First-principles data

| Compound | Space group | Case | Theory | Remark | Result |
|---|---|---|---|---|---|
| zirconium molybdenum nitride ZrMoN | P4/nmm, #129 | uniaxially strained by -1% along [110] | r2SCAN | - | density of states within about 0.2 eV of the Fermi level 0.398 states/eV per atom; Drude plasma energy (mean over directions) 4.971 eV; resistivity times mean free path, ρλ (mean over directions) 12.26 10⁻¹⁶ Ω m²; energy relative to the unstrained cell 1.739 meV/atom; uniaxial stress, positive in tension -4.252 GPa |
| cesium thallium telluride CsTlTe | P3m1, #156 | - | MS2 | - | volume 45.2 Å³ per atom |
| Al4NP2Sb | P-4m2, #115 | - | HSE06 | - | volume 19.0 Å³ per atom |
| In2GaAlAs3P | Cm, #8 | (001)-plane biaxial strain: +1% | HSE06 | - | volume 25.2 Å³ per atom |
| lanthanum scandium indium oxide LaScIn2O6 | R-3, #148 | uniaxially strained by -0.8% along [11-20] | r2SCAN | - | lowest optical phonon at the zone centre (negative if imaginary) 104.2 cm⁻¹; mean electronic relative permittivity 3.876; long-wavelength refractive index (mean over directions) 1.969 |
| Pd3AgCu2 intermetallic | P-3m1, #164 | - | HSE06 | without LO-TO splitting | highest zone-center phonon frequency 233 cm⁻¹ |
| HfSeH2 | R3m, #160 | (0001)-plane biaxial strain: -2.25% | r2SCAN | - | lowest optical phonon at the zone centre (negative if imaginary) 176.3 cm⁻¹ |
| BSe | R-3m | -1% biaxial strain in the (0001) plane | r2SCAN+rVV10 | - | energy relative to the unstrained cell 3.048 meV/atom; mean in-plane stress, positive in tension -3.010 GPa |